* H2SO4-mediated Si–N bond cleavage in the SiF3-NHSiH3 cluster model of SiN_x in water, associative route in 1 M pre-associated etchant with 3 extra explicit solvent waters: r2SCAN-D4/SMD//B3LYP-D4 (remark: this method missed its lab check; no saddle was found, so a constrained structure stands in for it) ΔG(TS3, Si–N cleavage) vs. separated reactants at 25 °C 21.9 kJ mol⁻¹
* the aqueous cleavage of the Si-Ge bond of Si(GeH3)F2-GeH3 (a cluster model of SiGe) by F⁻, 3 further explicit waters, etchant at 1 mol/L, associative path: r2SCAN-D4/SMD//B3LYP-D4 (remark: this method missed its lab check; no saddle was found, so a constrained structure stands in for it; in ωB97M-V/SMD it lies below a neighboring minimum, so is no barrier from that side) Gibbs free energy of TS3 (Si-O bond formation) relative to the separated reactants at 25 °C 26.0 kJ mol⁻¹
* aqueous cleavage of the Si-O bond of Si(OH)3-OH by HF with HCl, associative route in 1 M pre-associated etchant with 3 extra explicit solvent waters: LC-ωPBE-D3(BJ)/SMD//B3LYP-D4 (remark: this method missed its lab check) ΔG(TS3, Si–O cleavage) vs. separated reactants at 25 °C 22.5 kJ mol⁻¹, product-complex free energy at 25 °C, referenced to the free reactants -8.2 kJ mol⁻¹
* cleavage of the Hf-O bond in Hf(OH)3-OSi(OH)3 (a model cluster for Hf silicate) by aqueous HCl, pathway with the new ligand coordinating to the metal first, 3 additional explicit waters, preformed etchant complex at 1 mol/L: r2SCAN-D4/SMD//B3LYP-D4 (remark: this method missed its lab check; no saddle was found, so a constrained structure stands in for it; includes the metal's uptake of water; the metal may hold too few waters; forms with a further bridge, which can be much lower, were left out) ΔG(TS3, Hf–O cleavage) vs. separated reactants at 25 °C -14.4 kJ mol⁻¹
* aqueous Si(CH2SiH3)(OH)2-CH2SiH3 + HF reaction (Si-C cleavage, SiC or SiCO cluster model), 3 additional explicit water molecules, 1 M etchant, dissociative pathway: r2SCAN-D4/SMD//B3LYP-D4 (remark: this method missed its lab check; no saddle was found, so a constrained structure stands in for it) Gibbs free energy of the third transition state (Si–F bond formation with 3 H transfers) relative to the separated reactants at 25 °C 117.6 kJ mol⁻¹
* aqueous cleavage of the Si-O bond of Si(OH)2-O in the ring Si(OH)2O(SiH2O)2 (a cluster model of strained SiO2) by HF with H3O⁺, associative route in 1 M pre-associated etchant with 3 extra explicit solvent waters: LC-ωPBE-D3(BJ)/SMD//B3LYP-D4 (remark: this method missed its lab check; in ωB97M-V/SMD it lies below a neighboring minimum, so is no barrier from that side) ΔG(TS3, Si–O cleavage) vs. separated reactants at 25 °C 48.2 kJ mol⁻¹
* aqueous cleavage of the Ge-Ge bond of Ge(OH)2-Ge on an edge of a ten-atom cage cut from germanium and capped with H, as on a (100) face (a cluster model of germanium) by HF, 3 additional explicit water molecules, 1 M etchant, associative mechanism: ωB97M-V/C-PCM//B3LYP-D4 (remark: this method missed its lab check; in ωB97M-V/SMD it lies below a neighboring minimum, so is no barrier from that side) ΔG‡ for H transfer via TS3 measured from the separated reactants at 25 °C 123.9 kJ mol⁻¹, G(TS4) − G(separated reactants) for H transfer at 25 °C 117.5 kJ mol⁻¹
* Si-N cleavage reaction in silicon nitride wet etching by aqueous OH⁻ (model cluster Si(NH2)(OH)2-N(SiH3)2), 3 additional explicit water molecules, 1 M etchant, associative mechanism: ωB97M-V/C-PCM//B3LYP-D4 (remark: this method missed its lab check; in ωB97M-V/SMD it lies below a neighboring minimum, so is no barrier from that side) ΔG‡ for H transfer via TS3 measured from the separated reactants at 25 °C 22.8 kJ mol⁻¹
* aqueous cleavage of the Si-O bond of SiF-O at a corner of the cage Si4O6, whose other corners bear H (a cluster model of SiO2) by H3PO4, 3 additional explicit water molecules, 1 M etchant, associative mechanism: LC-ωPBE-D3(BJ)/SMD//B3LYP-D4 (remark: this method missed its lab check; in ωB97M-V/SMD it lies below a neighboring minimum, so is no barrier from that side) ΔG‡ for H transfer via TS3 measured from the separated reactants at 25 °C 11.8 kJ mol⁻¹
* wet-etch step in which H3PO4 in water breaks the Ge-O bond of Ge(OH)3-OSiH3 (cluster model of the oxide formed on SiGe), 3 additional explicit water molecules, 1 M etchant, associative mechanism: PBE0-D3(BJ)/SMD//B3LYP-D4 (remark: this method missed its lab check; in ωB97M-V/SMD it lies below a neighboring minimum, so is no barrier from that side) ΔG(TS3, Ge–O cleavage) vs. separated reactants at 25 °C 34.8 kJ mol⁻¹
* reaction SiH2(OH)-SiH2OH + HF2⁻ (Si-Si cleavage, aqueous, Si cluster model), 3 additional explicit water molecules, 1 M etchant, associative mechanism: LC-ωPBE-D3(BJ)/SMD//B3LYP-D4 (remark: this method missed its lab check; in ωB97M-V/SMD it lies below a neighboring minimum, so is no barrier from that side) TS3 Gibbs energy vs. free reactants (2 H transfers, 25 °C) 72.1 kJ mol⁻¹
* Si–H bond-breaking reaction of SiH(GeH3)2–H, a cluster model for SiGe, with OH⁻(aq), 3 additional explicit water molecules, 1 M etchant, associative mechanism: LC-ωPBE-D3(BJ)/SMD//B3LYP-D4 (remark: this method missed its lab check; in ωB97M-V/SMD it lies below a neighboring minimum, so is no barrier from that side) ΔG‡ for H transfer via TS3 measured from the separated reactants at 25 °C 65.2 kJ mol⁻¹